Simulation summary

Compound	Method	Electronic permittivity	measured
stolzite (PbWO4)	PBE0	4.24	electronic permittivity = 4.3 (single crystal, in the basal plane, 293 K, infrared reflectivity oscillator fit)